- MgAl2O4 (space group Fd-3m), cleavage on the (311) plane, spinel structure, a cut that shares one atomic plane's atoms between the two sides, with O outermost on both sides: r²SCAN constrained (uniaxial-strain) modulus M normal to the plane 346 GPa